DFT results

PBE gives MgCu2TiO4 [#12] (remark: doubtful) a directionally averaged hole effective mass (harmonic mean) of 1.163 m0.
AM05 predicts that Zn3CdO4 [#215] has a directionally averaged hole effective mass (harmonic mean) of 0.288 m0, a G_Hill of 32.51 GPa, an E_Hill of 91.31 GPa, a frequency of the highest optical mode at Γ in the computed cell of 531.0 cm^-1 and a ΔH_mix relative to ZnO (F-43m) and CdO (F-43m) of 23.28 meV per atom.
PBEsol predicts that In6AlGaN8 [#8] (remark: doubtful) has a directionally averaged hole effective mass (harmonic mean) of 0.687 m0.
rVV10 predicts that a sheet of 3R-molybdenum diselenide (2-layer-thick film) has a directionally averaged hole effective mass (harmonic mean) of 1.299 m0.
PBE predicts that RbKGeF6 [#156] (remark: doubtful) has a directionally averaged hole effective mass (harmonic mean) of 8.218 m0, a G_Hill of 6.77 GPa, an E_Hill of 14.00 GPa, a C11 of 38.92 GPa, a C12 of 9.31 GPa and a C13 of -4.42 GPa.
PBE gives W3S5Se [#8] a directionally averaged hole effective mass (harmonic mean) of 0.692 m0.
PBE gives MgZnGeSiO6 [R3] (remark: doubtful) a directionally averaged hole effective mass (harmonic mean) of 2.872 m0.
PBEsol+D3 predicts that Ga4TeSSe2 [P3m1] has a directionally averaged hole effective mass (harmonic mean) of 0.187 m0, a G_Hill of 20.45 GPa, an E_Hill of 50.96 GPa, a frequency of the highest optical mode at Γ in the computed cell of 325.3 cm^-1 and a polycrystalline Poisson's ratio ν (Hill average) of 0.246.
PBE predicts that Ag4GeCS6 [Cm] (remark: doubtful) has a directionally averaged hole effective mass (harmonic mean) of 0.706 m0.
PBE+D3 predicts that Ge2As2O [Cmc21] has a directionally averaged hole effective mass (harmonic mean) of 0.331 m0.
PBEsol gives KSn4P3O12 [R3c] a directionally averaged hole effective mass (harmonic mean) of 2.721 m0.
r²SCAN gives TaVSb2O10 [#8] a directionally averaged hole effective mass (harmonic mean) of 2.199 m0.
PBEsol predicts that Cs4NaLiSb2Cl12 [I4/mmm] has a directionally averaged hole effective mass (harmonic mean) of 0.327 m0 and a ΔH_mix relative to Cs2LiSbCl6 (P4/mmm) and Cs2NaSbCl6 (P4/mmm) of -1.194 meV per atom.
PBE gives Sc2TiSiO7 [#8] (remark: doubtful) a directionally averaged hole effective mass (harmonic mean) of 4.640 m0.
rev-vdW-DF2 gives a sheet of SnHfO3 [#148] (1-layer) a directionally averaged hole effective mass (harmonic mean) of 1.639 m0.
PBE+D3(BJ) gives W3S4Se2 [#8] a directionally averaged hole effective mass (harmonic mean) of 0.689 m0.